RbSH in R3m
functional: r2SCAN+rVV10
energy above hull: 16 meV/atom
cohesive energy: 2.99 eV/atom
density: 2.57 g/cm³

Ca3Pt2Zn2P4 in P-3m1
functional: r2SCAN
mean Bader charge (Ca): 1.46 e
mean Bader charge (Pt): -0.93 e
mean Bader charge (Zn): 0.63 e
mean Bader charge (P): -0.95 e

Na2TaNbSe4 in P-6m2
functional: r2SCAN
mean Bader basin volume (Na): 9.1 Å³
mean Bader basin volume (Ta): 15.2 Å³
mean Bader basin volume (Nb): 15.0 Å³
mean Bader basin volume (Se): 28.5 Å³

Ca2NiGe3 in Pmm2
functional: r2SCAN
elastic constant (C11): 128 GPa
elastic constant (C12): 27.1 GPa
elastic constant (C13): 75.7 GPa
elastic constant (C22): 93.9 GPa
elastic constant (C23): 15.4 GPa
elastic constant (C33): 161 GPa

Ba8Sb4OF2 in I4/mmm
functional: r2SCAN+rVV10
nearest neighbours (Ba–O): 2.60 Å
nearest neighbours (Ba–F): 2.63 Å
nearest neighbours (Ba–Sb): 3.49 Å
nearest neighbours (Sb–F): 3.51 Å

Bi3InMo2O12 in C2/c
functional: r2SCAN
electron effective mass: 3.20 electron masses

V5W4Mn in P4/mmm
functional: r2SCAN
colour CIELAB (L*): 79
colour CIELAB (a*): 0.00
colour CIELAB (b*): 2
colour CIELAB (C*): 2

Ti4Fe3Pd in P4/mmm
functional: r2SCAN
absorption of a small sphere in water (400 to 700 nm): 13 μm²/μm³
absorption of a small sphere in water (700 to 1350 nm): 4.8 μm²/μm³

SrMg22Ga6 in Fm-3m
functional: r2SCAN
unscreened plasma energy of free electrons: 3.63 eV
lowest plasmon: 11.67 eV
plasmonic quality −ε1/ε2 at 633 nm: 0.66
sunlight absorbed by an opaque piece: 26 %
daylight through a 10 nm film: 16 %
mean interband ε2 from 800 to 2500 nm: 52

YSbTe in Pnma
functional: r2SCAN+rVV10
field gradient Vzz (Te): -4.53 ×10²¹ V/m²
field gradient's asymmetry (Te): 0.85

Mg7PdIn2 in C2/c
functional: r2SCAN
resistivity times mean free path along worst axis: 20.9 ×10⁻¹⁶ Ω m²

CrPd9Sb2 in P4/mmm
functional: r2SCAN
nearest neighbours (Cr–Pd): 2.78 Å
nearest neighbours (Pd–Pd): 2.78 Å
nearest neighbours (Pd–Sb): 2.78 Å

KTiS2 in R-3m
functional: r2SCAN
absorption of a small sphere in water (400 to 700 nm): 3.3 μm²/μm³
absorption of a small sphere in water (700 to 1350 nm): 11 μm²/μm³

Ca4RhP in P4/mmm
functional: r2SCAN
unscreened plasma energy of free electrons: 3.20 eV
least unscreened plasma energy over polarisations: 2.37 eV
lowest plasmon: 1.25 eV
width of clear window above plasmon: 0.00 eV
sunlight absorbed by an opaque piece: 63 %
daylight through a 10 nm film: 44 %

HfAgGe2 in P4/nmm
functional: r2SCAN
volume: 17.7 Å³ per atom

Rb3Mg2PuCl9 in P-3m1
functional: r2SCAN+U
nearest neighbours (Mg–Cl): 2.47 Å
nearest neighbours (Pu–Cl): 2.81 Å
nearest neighbours (Rb–Cl): 3.56 Å

Cs3Tl2PuO6 in C2/m
functional: r2SCAN+U
energy above hull: 83 meV/atom
density: 7.16 g/cm³

Mn2Fe5Si8O24 in Pnnm
functional: r2SCAN+U
energy above hull: 22 meV/atom
density: 3.61 g/cm³

In12Sn3Sb in P4/mmm
functional: r2SCAN
permittivity at 633 nm (ε1): -37
permittivity at 633 nm (ε2): 25

HfNbSnC in P6_3mc
functional: r2SCAN
reflectance (450 nm): 45 %
reflectance (550 nm): 47 %
reflectance (633 nm): 49 %
reflectance (650 nm): 49 %

Ni5InSe in P4/mmm
functional: r2SCAN
electrons per atom (filled shells, Se 4p): 4.5
band centre from the Fermi level (filled shells, Se 4p): -6.56 eV

Gd3Ni in Pnma
functional: r2SCAN
bulk modulus: 45 GPa

NiVSe4 in P2/m
functional: r2SCAN+rVV10
mean Bader charge (Ni): 0.53 e
mean Bader charge (V): 1.41 e
mean Bader charge (Se): -0.48 e

TaNiCuAl in F-43m
functional: r2SCAN
electrons per atom (filled shells, Ta 5d): 4.2
band centre from the Fermi level (filled shells, Ta 5d): -3.40 eV
electrons per atom (filled shells, Ni 3d): 8.8
band centre from the Fermi level (filled shells, Ni 3d): -2.74 eV
electrons per atom (filled shells, Cu 3d): 9.6
band centre from the Fermi level (filled shells, Cu 3d): -4.34 eV

ScZrRuRh in F-43m
functional: r2SCAN
colour CIELAB (L*): 74
colour CIELAB (a*): 0.00
colour CIELAB (b*): 7
colour CIELAB (C*): 7

ZrPdPt4 in C2/m
functional: r2SCAN
mean Bader basin volume (Zr): 11.6 Å³
mean Bader basin volume (Pd): 14.8 Å³
mean Bader basin volume (Pt): 17.4 Å³

Ni6Zn5Ga in P2/m
functional: r2SCAN
interband ε2 (0.5 eV): 22
interband ε2 (0.75 eV): 20
interband ε2 (1 eV): 19
interband ε2 (1.25 eV): 20
interband ε2 (1.5 eV): 19
interband ε2 (2 eV): 13

Sr8Ag2P in C2/m
functional: r2SCAN+rVV10
mean Bader basin volume (Sr): 41.6 Å³
mean Bader basin volume (Ag): 51.9 Å³
mean Bader basin volume (P): 44.7 Å³

LaMg6Ni6 in Immm
functional: r2SCAN
interband ε2 (0.5 eV): 109
interband ε2 (0.75 eV): 58
interband ε2 (1 eV): 41
interband ε2 (1.25 eV): 31
interband ε2 (1.5 eV): 28
interband ε2 (2 eV): 15

RuAsTe in P2_1/c
functional: r2SCAN
nearest neighbours (Ru–As): 2.54 Å
nearest neighbours (Ru–Te): 2.57 Å

Pt5AuZn6 in Cmmm
functional: r2SCAN
permittivity at 633 nm (ε1): -6.0
permittivity at 633 nm (ε2): 13

Li2HfZrO2N2 in P4/mmm
functional: r2SCAN
volume: 10.4 Å³ per atom